| Formula | Space group | Case | Method | Remark | Result |
|---|---|---|---|---|---|
| Li6S2Se | No. 139 | ε_biax = +0.75% in the (001) plane | PBEsol | - | static dielectric constant 7.8 |
| Y2RuNiZn | No. 44 | ε_biax = -2% in the (001) plane | MACE-MPA-0 (machine-learned potential) | - | E(ε) − E(0) 6.653 meV per atom; average of the two in-plane principal stresses (tension taken as positive) -2.779 GPa |
| Sc2RuPt | No. 123 | (100)-plane biaxial strain: +3%, cell clamped out of plane | r2SCAN | doubtful | DOS near EF (about ±0.2 eV) 0.226 states/eV per atom; mean carrier speed at the Fermi energy 5.545 10⁵ m/s |
| HfZr2Co3Zn3In3 | Imm2 | +0.5% biaxial strain in the (001) plane | HSEsol | - | cell volume per atom 15.6 A^3/atom |